| compound | case | theory | remark | result |
|---|---|---|---|---|
| amorphous 1:2:1 indium-gallium-zinc oxide | O atom (bonded to 2 Ga and 1 Zn; 3.64 Å from the defect) at interstitial H (charge -1; as a hydroxyl; nearest metals Ga at 2.5 Å, In at 2.7 Å, In at 3.0 Å, Ga at 3.1 Å and Zn at 3.1 Å) | r2SCAN meta-GGA | such values missed their lab check; a learned potential made the glass; it may ionize in a larger cell; metals trap two of the electrons, and in HSE06 such forms are almost never as stable as charge +1 | C_Q(¹⁷O) 5.15 MHz; asymmetry parameter of the nuclear quadrupole interaction 0.37 |
| amorphous GaZnO_x (Ga/Zn = 5/1) | O atom (bonded to 3 Ga; 3.74 Å from the defect) at interstitial H (charge -1; as H on metal; nearest metals Ga at 1.7 Å, Zn at 1.7 Å, Ga at 3.0 Å, Ga at 3.1 Å and Ga at 3.2 Å) | HSE06 on r²SCAN geometries | such values missed their lab check; a learned potential made the glass; usually not the lowest form at this charge; includes a lasting rearrangement of the glass | C_Q(¹⁷O) 5.37 MHz |